Calculated properties

Crystal & Case & Theory & Remark & Unsigned vacuum potential jump ΔV_vac between opposite faces [eV] \\
\hline
M-phase (P21/c) Hf0.5Zr0.5O2 (111) film with 5 layers of metal ions and vacuum on both sides & Hf and Zr in alternate planes, with 6 H2O taken up on each face per 49 Å² cell & r2SCAN on r2SCAN+rVV10 geometries & not checked against measurements; some molecules are loosely bound and turn easily; sensitive to the arrangement of H & 0.04 \\